DFT results

Within DFT-HSE06, wurtzite AlN co-doped with Mg (8.33% of cation sites) and Sn (8.33% of cation sites) (stress-free, Al₄₀Mg₄Sn₄N₄₈ SQS supercell, one configuration, monodomain) (remark: not checked against measurements) is found to have a piezoelectric constant e33 of 1.64 C/m², a piezoelectric constant e31 of -0.64 C/m², a piezoelectric constant e15 of -0.36 C/m² and a piezoelectric constant e31,f of a clamped film of -1.16 C/m².

an O vacancy with added F near the interface of SiO2 on Si0.75Ge0.25(001) strained to Si (distance from interface 1 into the amorphous SiO₂: 1.8 Å) was studied in HISS (remark: one site in one model; the same calculation in HSE06 missed its lab check), where its transition level above valence band of Si0.75Ge0.25 (0/-1) equals 1.09 eV.

Within r2SCAN+rVV10, single Mn atom on a freestanding hexagonal-phase SiO₂ bilayer, pristine (remark: not checked against measurements) is found to have a barrier to pass through the sheet from where it lands of 0.92 eV.

Within r2SCAN+rVV10, antipolar Pbca-Hf₀.₅Zr₀.₅O₂ with 6.25% of the host cations replaced by gadolinium and 1.56% of the oxygen sites left vacant to compensate (epitaxial constraint: polar phase (111), biaxial strain -1%, orientation of lowest energy for this phase, 1 SQS, Hf₁₅Zr₁₅Gd₂O₆₃) (remark: not checked against measurements) is found to have a shortest edge of the pseudocubic cell of 5.016 Å, a middle edge of the pseudocubic cell of 5.078 Å and a longest edge of the pseudocubic cell of 5.240 Å.

Pd₂LaGe₂ in I4/mmm (structure optimized with r2SCAN) was studied in r2SCAN + Boltzmann transport with a constant relaxation time (remark: this method missed its lab check on Hall coefficients for a constant mean free path), where its ordinary weak-field Hall coefficient at 295 K (negative if electron-like) (field along a) equals 2.04 ×10⁻¹⁰ m³/C, its ordinary weak-field Hall coefficient at 295 K (negative if electron-like) (field along c) equals -2.17 ×10⁻¹⁰ m³/C and its ordinary weak-field Hall coefficient at 295 K (negative if electron-like) (averaged over directions) equals 0.634 ×10⁻¹⁰ m³/C.

Within DFT-HSE06, t-phase HfO₂ (P42/nmc) with 75 cation % Zr filled layer by layer into adjacent cation planes stacked along [100] of the polar phase (supercell of Zr₂₄Hf₈O₆₄, σij = 0 for all components) is found to have a shortest edge of the pseudocubic cell of 5.070 Å, a middle edge of the pseudocubic cell of 5.070 Å and a longest edge of the pseudocubic cell of 5.198 Å.

the Mo vacancy on Mo/Si-terminated A15 Mo3Si(100) (unreconstructed surface, lowest-energy termination) was studied in RPBE (remark: the same calculation in r2SCAN missed its lab check on pure metals' adatoms), where its migration barrier (along the faster of two perpendicular surface axes) equals 1.44 eV, its activation energy of diffusion, formation plus migration (along the faster of two perpendicular surface axes, stoichiometric crystal at 300 °C) equals 2.21 eV, its migration barrier (along the slower of two perpendicular surface axes) equals 2.76 eV and its activation energy of diffusion, formation plus migration (along the slower of two perpendicular surface axes, stoichiometric crystal at 300 °C) equals 3.52 eV.

Within PBEsol ΔSCF on r2SCAN geometries, phosphorus substituting for oxygen (P_O) in monoclinic HfO₂ (charge +1, on the O site with 3 Hf at 2.04 to 2.14 Å, atom: Hf with 6 O at 2.04 to 2.23 Å and 1 P at 2.48 Å, 2.3 Å from the defect) (remark: such values missed their lab check, which had only other elements; the frozen core may make Hf's shifts 10 to 20% too large) is found to have a core-level Hf 4f binding-energy shift (relative to the perfect crystal) of -0.22 eV.

Within HSE06 on r2SCAN geometries, an H atom (of a hydroxyl; nearest O at 0.983 and 1.78 Å; its O has Ga at 1.88 Å (which has 4 O), Zn at 2.27 Å (5 O)) at interstitial H (charge -1; as a hydroxyl; nearest metals Zn at 2.2 Å, Ga at 2.4 Å, Ga at 2.6 Å, In at 2.7 Å and Ga at 3.1 Å) in InGaZnO₄ in the amorphous phase (remark: such values missed their lab check, which had only other elements; a learned potential made the glass; the structure isn't a minimum in HSE06; metals trap two of the electrons, and in HSE06 such forms are almost never as stable as charge +1; includes a lasting rearrangement of the glass) is found to have a quadrupole coupling C_Q of ²H of 0.241 MHz and a field-gradient asymmetry η of 0.10.

Within PBEsol + spin-orbit coupling + Landauer transport, the Σ7 (0001) twist grain boundary in hcp Re (remark: the same calculation in r2SCAN missed its lab check) is found to have a specific resistance of 1.06 fΩ m², a mean electron reflection probability of 52.9 % and a Landauer conductance per area of 0.4978 ×10¹⁵ S/m².

Within PBE0-D3(BJ)//ωB97X-D3(BJ), the F-loss channel forming PFCl⁻ in DEA to gaseous PF₂Cl (remark: not checked against measurements) is found to have a thermochemical threshold energy at 0 K of 4.04 eV.

Substitutional Cr on the Ru site at the maximum of the generalized stacking fault energy (GSFE) curve for 1/3[1-100] slip on the (0001) plane in Ru in P6₃/mmc was studied in PBEsol on r2SCAN geometries (remark: not checked against measurements; this method finds another magnetic state), where its segregation energy (on the site nearest the fault plane, negative if bound) equals 0.051 eV.

Within r2SCAN+rVV10//rev-vdW-DF2, the reaction Co(iPr-dad)2(g) + Al(C2H5)3(g) → CoAl(s) + 9 C2H4(g) + 4 HCN(g) + 7/2 H2(g) (iPr-dad: 1,4-diisopropyl-1,4-diazabutadiene) (remark: this method missed its lab check, putting depositions too far uphill) is found to have an electronic reaction energy of 14.08 eV, a reaction free energy with each gas at 1 bar (200 °C) of 1.99 eV, a reaction free energy with each gas at 1 bar (300 °C) of -0.18 eV and a reaction free energy with each gas at 1 bar (400 °C) of -2.34 eV.

Within DFT-r2SCAN, N at the Σ9 (221)[1-10] symmetric tilt grain boundary in fcc Rh (interstitial solute, 4.62×10¹⁴ atoms/cm²) is found to have a shortest N-Rh distance of 2.01 Å, a Bader charge of the N solute of -0.82 e and an expansion normal to the boundary, relative to the clean one of 0.20 Å.

Within ωB97M-V//r2SCAN+rVV10, the reaction O-SiMe3* + ZrCp(NMe2)3 → O-Zr(C5H5)(NMe2)2* + SiMe3(NMe2) (inhibitor's displacement; following O-H* + SiMe3(NMe2) → O-SiMe3* + HNMe2; the grafted Si is bonded to one O of the surface) on α-cristobalite SiO₂(101) with 4.9 Q3 silanols (single Si-OH) per nm² (1.63 nm² simulation cell) (remark: not checked against measurements; a lower path may exist) is found to have an activation barrier (from the adsorbed state) of 2.11 eV, a transition-state energy (relative to the separated reactants) of 0.90 eV and a reverse barrier (from the adsorbed products) of 0.87 eV.

Within HSE06-D3(BJ)//r2SCAN+rVV10, the reaction Hf* + 4 F* + 4 Hacac(g) → Hf(acac)4(g) + 4 HF(g) at the added Hf atom (originally bonded to 6 F) on HfF₄(100) with one added HfF₄ unit (in-plane supercell area: 1.52 nm2) (remark: r2SCAN+rVV10 missed its lab check on which materials etch) is found to have an overall reaction energy per atom removed of 1.75 eV.

polar orthorhombic (Pca21) HfO2 with Ce on 12.5% of the cation sites, with the dopants filling adjacent cation planes in turn, normal to the polar phase's b axis (stress-free, Hf28Ce4O64 cell) was studied in r2SCAN+rVV10, where its mean Born effective charge of Ce equals 5.45 e, its mean Born effective charge of Hf equals 5.27 e and its mean Born effective charge of O equals -2.65 e.

Within rev-vdW-DF2, the reaction CH3CH(CH3)N* → CH3C(CH3)N* + H* on Cu(111) is found to have a C-H distance in the transition state (breaking bond) of 1.57 Å, a magnitude of the transition state's imaginary frequency (rigid slab) of 1018 cm-1, a net Bader charge on the adsorbate in the transition state of -0.69 e and a zero-point correction to the forward barrier of -0.19 eV.

Within r2SCAN ΔSCF, an added F atom (bonded to 5 Ti at 2.25 to 2.35 Å; in the electrode's outer plane) at F on N's site (in the electrode's outer plane) in a stack of m-HfO₂(010) with TiN(001) top and bottom electrodes and 3.7 additional O atoms per nm² (remark: atoms' shifts narrowly missed their lab check; one small model of the interface; the oxide's binding energies are probably too high) is found to have a core-level F 1s binding energy (from the Fermi level, calibrated to one measured line) of 685.98 eV.

Within DFT-r2SCAN, the coherent twin boundary with (111) as the twin plane in InP in F-43m (rotation twin, hole density of 2×10²⁰ /cm³ in the valence band) (remark: not checked against measurements) is found to have a fault energy of 9.4 mJ/m².

Mo(CO)6 adsorbed on a full inhibitor layer of trichloro(propyl)silane (bound by Si(nPr)Cl3 + H* → SiC3H7Cl2* + HCl; 2.7 per nm²), less one molecule per cell, on amorphous Al₂O₃ with 7.2×10¹⁴ OH/cm² (10 Pa gas pressure, 1.11 nm² cell) was studied in transition-state theory on optB88-vdW//r2SCAN+rVV10 (remark: not checked against measurements; one patch of a glass that a learned potential made; the slab has a lower form; with estimated vibrations), where its log10 of the equilibrium fractional coverage by the intact molecule, ignoring reactions (250 °C) equals -3.3.

A Cl atom (in Cl2Nb; bonded to Nb; one of 2 alike) of reacted NbCl5 (split into Cl2Nb (on Si) and 3 × Cl (on Si)) on bare Si(100) p(2×2) surface with tilted dimers (coverage 0.85 × 10¹⁴ cm⁻²) was studied in PBEsol ΔSCF on r2SCAN+rVV10 geometries (remark: its lab check passed, but had no case like this; other products may be lower; less sure, as electrons probably drifted into a level that the hole pulls down), where its core-level Cl 2p3/2 binding energy (from the vacuum level of the adsorbate-free surface, calibrated to one measured line) equals 203.78 eV.

Co on Ta's site in TaN in P-6m2 (rich limits set by the pure elements or spontaneous vacancies, ignoring other compounds) was studied in RPBE on r2SCAN geometries (remark: not checked against measurements), where its solution energy (Ta-rich, Co from bulk Co) equals 3.16 eV and its solution energy (N-rich, Co from bulk Co) equals 1.27 eV.

Within r2SCAN+rVV10, an (010)-oriented 180° domain boundary in polar orthorhombic ZrO₂, space group Pca2_1 (Pbca-type wall configuration (polar layers in register, tetragonal pattern reversed) at a biaxial strain of +2% across the polar axis) is found to have a mean bond length of Zr (inside a domain) of 2.181 Å, a mean bond length of Zr (at the wall) of 2.177 Å and a mean bond length of Zr (at the moving wall's transition state) of 2.226 Å.